* AlGa₂N₂P (Imm2): HISS+SOC theoretical energy gap 1.50 eV
* AsHg₂I₂ (P-1), at 8 GPa: LDA theoretical energy gap 0.49 eV
* AlGa₄InP₂Sb₄ (Cm): PBEsol theoretical energy gap 0.00 eV
* ZnHgO2 (C2/c), -4.5% biaxial strain in the (001) plane, other dimensions held: LAK theoretical energy gap 1.68 eV
* Na₂Se₂Sr (P-3m1): HSE06 theoretical energy gap 3.31 eV
* InScSe₂ (P6₃/mmc), +2% biaxial strain in the (0001) plane: B1WC theoretical energy gap 0.69 eV
* BiFrN₂ (Fd-3m), on the lattice of FrNbN2: M08-SO theoretical energy gap 2.49 eV
* ilmenite-type GeO₃Zn (R-3), +1.2% biaxial strain in the (0001) plane: DSH theoretical energy gap 5.48 eV
* TiCuZnCd (Pmmm): HSE06 theoretical energy gap 0.00 eV
* BiCuOSe (P4/nmm): HSE06 theoretical energy gap 1.22 eV; vs lab value: band gap 0.8 eV (ZrSiCuAs type, approximate)
* HfZr2Co3Zn3In3 (Imm2), +0.5% biaxial strain in the (001) plane: HSEsol (remark: doubtful: the gap is so narrow that the bands may be crossed or inverted) theoretical energy gap 0.14 eV
* O₄SiZn₂-III, -0.5% biaxial strain in the (010) plane: HSE06 theoretical energy gap 4.71 eV; vs lab value: unstrained O4SiZn2 (willemite, R-3): band gap 5.4 eV
* Ti3Ru2Zn (P4/mmm): r²SCAN theoretical energy gap 0.00 eV
* ordered BCl₁.₅I₁.₅ (Pm): HSE06+D3 theoretical energy gap 4.12 eV
* AsAu (P-3m1), on the lattice of PtAs: HSE12s theoretical energy gap 0.00 eV
* C₄N₂Ta₃Ti₃ (P4mm): LDA theoretical energy gap 0.00 eV